* monoclinic Ru2Pt2GeSi3 [Pm, no. 6]: SevenNet-0 (machine-learned potential) Hill shear modulus 34.53 GPa, Young's modulus (Voigt–Reuss–Hill average) 94.90 GPa
* orthorhombic MoV3Ti4N4 [Pmm2, no. 25], (010) biaxial strain, ε = -3%: DFT-PBEsol near-Fermi-level density of states (DOS, window half-width ≈ 0.4 eV) 0.601 states/eV per atom, E_strain 36.32 meV per atom, half-trace of the in-plane stress tensor (compression negative) -17.84 GPa
* orthorhombic Ti3HfN4 [Cmmm, no. 65], (001) biaxial strain, ε = +1%: DFT-PBE near-Fermi-level density of states (DOS, window half-width ≈ 0.2 eV) 0.435 states/eV per atom
* orthorhombic chromium(III) vanadate [Pmn21, no. 31]: DFT-PBEsol mass per unit volume 4.461 g/cm³, ⟨dNN⟩ 1.869 Å, a-axis lattice constant 2.853 Å, b lattice parameter 9.232 Å, c-axis lattice parameter 4.718 Å, mean distance between the vanadium site and the 6 closest atoms 1.907 Å
* ilmenite sodium metabismuthate [R-3, no. 148], +1.8% [11-20]/[1-100] shear strain: PET-OMat-S (machine-learned potential) E_strain 0.565 meV per atom, σ_shear 0.645 GPa
* monoclinic CoFeB2 [P21/m, no. 11], ε_[100] = +2%, uniaxial: DFT-PBE volume per atom 7.9 A^3/atom
* cubic Rh3O4 [Fd-3m, no. 227], at the lattice parameters of Co3O4: DFT-PBEsol stiffness matrix element C11 284.0 GPa, stiffness matrix element C12 698.5 GPa, stiffness matrix element C44 -308.6 GPa
* monoclinic WHfO5 [C2/m, no. 12], Cm site ordering, fraction of unlike pairs = 71%: DFT-PBE (remark: doubtful: it includes the strain energy of another functional's geometry) formation energy from the elements -2.65 eV/atom
* orthorhombic Ti2SnBa3O9 [Cmm2, no. 35]: DFT-r2SCAN calculated energy band gap 2.88 eV
* MnNiCo2 [P4mm]: optB88-vdW magnetic moment per atom 0.91 Bohr magnetons per atom
* Mn2AlO4 [Imma], +1.5% biaxial strain in the (001) plane, other dimensions held: DFT-PBE largest atomic spin magnetic moment 3.590 Bohr magnetons, E_strain 5.250 meV per atom, half-trace of the in-plane stress tensor (compression negative) 5.093 GPa
* tetragonal Hg3Ba2As2O2 [I4/mmm, no. 139]: DFT-PBE (remark: doubtful: it includes the strain energy of another functional's geometry) formation energy from the elements -0.89 eV/atom
* trigonal CSi3O8 [P3m1, no. 156]: r2SCAN+rVV10 volume per atom 15.0 A^3/atom
* Ba2TiSnO6 [P4/mmm], +3% biaxial strain in the (110) plane, other dimensions held: DFT-PBEsol calculated direct band gap 2.329 eV
* trigonal La2ScYO6 [P-3m1, no. 164]: DFT-PBE CBM effective mass 0.52 mₑ
* GeSi3O8 [C2], +1.6% biaxial strain in the (001) plane: DFT-PBEsol a-axis lattice constant 7.229 Å, b lattice parameter 7.224 Å, c-axis lattice parameter 7.027 Å, mass per unit volume 2.578 g/cm³, ⟨dNN⟩ 1.633 Å, shortest center-to-vertex distance in the Ge coordination polyhedron 1.740 Å
* monoclinic AlZr6Sb [C2/m, no. 12], (001) in-plane biaxial strain of +2%, no out-of-plane cell relaxation: DFT-PBE near-Fermi-level density of states (DOS, window half-width ≈ 0.2 eV) 1.094 states/eV per atom
* hexagonal Al2GaInN4 [P-6m2, no. 187]: DFT-r2SCAN volume per atom 11.6 A^3/atom
* orthorhombic GeSi3 [Cmcm, no. 63]: DFT-r2SCAN volume per atom 20.7 A^3/atom
* Cd7Sn [P4/mmm]: DFT-PBEsol lowest optical-branch frequency at the BZ center (negative for an imaginary mode) 26.56 cm-1
* ZrWB4 [P-6m2], on the lattice of NbWB4: DFT-PBE ⟨dNN⟩ 1.946 Å, mean distance between the zirconium site and the 10 closest atoms 2.454 Å
* chalcopyrite zinc silicon diarsenide: DFT-PBE CBM effective mass 0.06 mₑ
* ZrMoTe4 [P-6m2]: PET-OMAD-S (machine-learned potential) (remark: doubtful: it includes the strain energy of another functional's geometry) formation energy from the elements -0.48 eV/atom
* Ni2In-type InCu2: DFT (LDA) near-Fermi-level density of states (DOS, window half-width ≈ 0.2 eV) 0.197 states/eV per atom
* AlB3Sb4 [P-43m], +4.5% shear strain between [001] and [110]: DFT-r2SCAN ⟨dNN⟩ 2.346 Å, shortest center-to-vertex distance in the B coordination polyhedron 2.312 Å, maximum distance from B to its first-shell neighbors 2.381 Å
* TiVO4 [Pc], -0.75% uniaxial strain along [010]: DFT-PBEsol volume per atom 10.0 A^3/atom
* monoclinic Nb3TaSe8 [P2/m, no. 10]: DFT-r2SCAN near-Fermi-level density of states (DOS, window half-width ≈ 0.4 eV) 0.611 states/eV per atom
* Cr2Te2P, 2D sheet: WC (remark: not the ground state) workfunction 4.85 eV
* trigonal ReMo2TiS8 [P3m1, no. 156]: PBE+D3(BJ) magnetic moment per atom 0.05 Bohr magnetons per atom
* cubic lead(II) zirconate [Pm-3m, no. 221], pressurized to 6 GPa: PET-OMat-S (machine-learned potential) (remark: without LO-TO splitting) highest Γ-point phonon frequency 567 cm-1
* rhombohedral In4S3Se3 [R32, no. 155], (10-10) biaxial strain, ε = -1.2%: PET-MAD-S 1.6 (machine-learned potential) (remark: without LO-TO splitting) highest Γ-point phonon frequency 299 cm-1
* molysite (iron trichloride) [R-3, no. 148]: r2SCAN+rVV10 magnetic moment per atom 0.00 Bohr magnetons per atom